formula & symmetry & functional & remark & energy of mixing from Hf2ZnN and Zr2ZnN in the R-3m structure [meV/atom] \\
\hline
Zn$_{2}$Zr$_{3}$HfN$_{2}$ & Cm & BEEF-vdW & doubtful: it includes the strain energy of another functional's geometry & 0.427 \\